Calculated properties

According to HSE, the rubidium yttrium indium chloride Rb2YInCl6 (P21/c) has a calculated band-gap energy of 4.32 eV.
According to r²SCAN, the barium silver titanium oxide BaAg2TiO4 (I222) has a calculated band-gap energy of 1.15 eV.
According to HSE, Ca3BiP (Pmmn) has a calculated band-gap energy of 1.21 eV.
At the HSE level, the palladium gold fluoride PdAu3F9 (Cc) shows a calculated band-gap energy of 0.28 eV.
According to HSE, the lithium cobalt chromium oxide Li3Co3CrO8 (C2/m) has a calculated band-gap energy of 1.82 eV.
Measurements on ZnSnP2 (I-42d) find a band gap of 1.45 eV (chalcopyrite). At the HSE level, chalcopyrite ZnSnP2 (I-42d) shows a calculated band-gap energy of 1.68 eV.
At the r²SCAN+rVV10 level, Hf3NbSe8 (R-3m) shows a calculated band-gap energy of 0.00 eV.
At the r²SCAN+rVV10 level, Ca3SbAs (Cmce) shows a calculated band-gap energy of 0.11 eV.
According to HSE, BaPb2BrF5 (P4/nmm) has a calculated band-gap energy of 4.33 eV.
At the HSE level, Pd2Pt2SeS3 (P-4m2) shows a calculated band-gap energy of 0.77 eV.
At the HSE level, C10H12Co2N2O10 (P21/c) shows a calculated band-gap energy of 3.50 eV.
According to HSE, NaMoO2(AsO4) (Pca21) has a calculated band-gap energy of 4.22 eV.